At the rev-vdW-DF2 level, the band of the N-C stretch of CH2 bonded to C and N (mixed with the N-C stretch of CH3 bonded to N; rock of CH3 bonded to C; 2 modes per cell) at the reacting site after the step N-H* + Hf(NEtMe)4 → N-Hf(NEtMe)3* + HNEtMe on NH$_{2}$/NH-terminated β-Si$_{3}$N$_{4}$(0001) (6.0 NH$_{2}$ nm⁻², 6.0 NH nm⁻²) (A$_{cell}$ = 1.5 nm²) (remark: not checked against measurements; the product may have lower forms) shows an integrated IR absorption intensity per cell, polarised along the surface normal of 10 km/mol.
According to GGA-PBEsol, the band of the umbrella of CH3 bonded to C (3 modes per cell) at the reacting site after the step Si-H* + Hf(NEtMe)4 → Si-Hf(NEtMe)3* + HNEtMe on Si(111) with each topmost Si atom capped by a single H (A$_{cell}$ = 1.2 nm²) (remark: not checked against measurements; the product may have lower forms) has an integrated IR absorption intensity per cell, polarised along the surface normal of 0.1 km/mol.